Sn2SSe (I41/amd), at 2 GPa
functional: r2SCAN
volume: 25 Å³ per atom

CdSiP2 (I-42d)
functional: MS-B86bl
volume: 21 Å³ per atom

InAl4Sb4As (Cm)
functional: PET-MAD-S 1.6+D3(BJ) (machine-learned potential)
elastic Debye temperature: 267.9 K

ScPtNi2 (P4/mmm, #123), at 10 GPa
functional: HSE12
net magnetic moment: 0.3 μB per atom

Ir3Pt (R-3m)
functional: r2SCAN
theoretical band gap: 0.0 eV

Sn2AsPS6 (R3, #146)
functional: LAK
remark: doubtful
mean electron effective mass: 0.86 electron masses

HfZrS4 (P2/m), -1% uniaxial strain along [010]
functional: SevenNet-0+D3(BJ) (machine-learned potential)
lowest optical phonon at the zone centre (negative if imaginary): 27.01 cm⁻¹

VW (Pm-3m)
functional: SCAN
density of states within about 0.4 eV of the Fermi level: 0.856 states/eV per atom